Computed values

Ca₃IrO₆ (No. 148), (011̄2) facet / DFT (r2SCAN) (remark: on (01−12), with the saddle 0.02 eV below the gas) / barrier to splitting gaseous H2 in r2SCAN 0 eV
CuHgAuSnTe₃S (No. 8), (001) facet / DFT (r2SCAN) (remark: on the first side of (001), next to Au) / barrier to splitting gaseous H2 in r2SCAN 0.897 eV / energy of H2's fragments side by side in r2SCAN 0.67 eV / transition-state energy for splitting H2 in r2SCAN 0.90 eV
Ca₄Al₂N (No. 65), (010) facet / DFT (r2SCAN) (remark: on the Ca2N side of (010), with the saddle 0.01 eV below the gas) / barrier to splitting gaseous H2 in r2SCAN 0 eV
TiSnO₄ (No. 65), (100) facet / DFT (r2SCAN) (remark: on (100), with the saddle 0.04 eV below the gas) / barrier to splitting gaseous H2 in r2SCAN 0 eV
Y₅AgTe₄ (No. 87), (001) facet / DFT (r2SCAN) (remark: on (001), next to Ag and Y) / barrier to splitting gaseous H2 in r2SCAN 0.139 eV / barrier to splitting adsorbed H2 in r2SCAN 0.36 eV / transition-state energy for splitting H2 in r2SCAN 0.14 eV / energy of H2's fragments side by side in r2SCAN -1.16 eV
GeTe2 (I-42d), (100) surface / DFT (r2SCAN) (remark: on (100), next to Ge and Te) / barrier to splitting gaseous H2 in r2SCAN 1.166 eV
ZrMoMn (No. 74), (103) facet / DFT (r2SCAN) (remark: on (103), with the saddle 0.40 eV below the gas) / barrier to splitting gaseous H2 in r2SCAN 0 eV
Mn₆FeSnN₂ (No. 123), (100) facet / DFT (r2SCAN) (remark: on the Mn2FeSn side of (100), with the saddle 0.17 eV below the gas) / barrier to splitting gaseous H2 in r2SCAN 0 eV
NbNi₂Ir (No. 63), (001) facet / DFT (r2SCAN) (remark: on (001), next to Ir and Nb) / barrier to splitting gaseous H2 in r2SCAN 0.01 eV
Zn₄BeS₅ (No. 82), (210) facet / DFT (r2SCAN) (remark: on (210), next to S and Zn) / barrier to splitting gaseous H2 in r2SCAN 1.082 eV / barrier to splitting adsorbed H2 in r2SCAN 1.16 eV / transition-state energy for splitting H2 in r2SCAN 1.08 eV / energy of H2's fragments side by side in r2SCAN 0.84 eV
SrMg₉Ag₃ (No. 12), (111̄) facet / DFT (r2SCAN) (remark: on the second side of (11−1), nearest to Ag and Mg) / barrier to splitting gaseous H2 in r2SCAN 0.373 eV
Y3AlN2 (P63/mmc), (10-10) surface / the study of a molecule's splitting in DFT (r²SCAN, on a path from the gas that only a learned potential relaxed) (remark: on (10−10)) / barrier to splitting gaseous H2 in r2SCAN 0 eV
Sc₄SnN₃ (No. 194), (0001) facet / DFT (r2SCAN) (remark: on the Sc side of (0001), nearest to Sc) / barrier to splitting gaseous H2 in r2SCAN 0.15 eV / transition-state energy for splitting H2 in r2SCAN 0.15 eV
MgIrO4 (P2/c), (110) surface / DFT (r2SCAN) (remark: on (110), nearest to O) / barrier to splitting gaseous H2 in r2SCAN 0.516 eV / barrier to splitting adsorbed H2 in r2SCAN 0.72 eV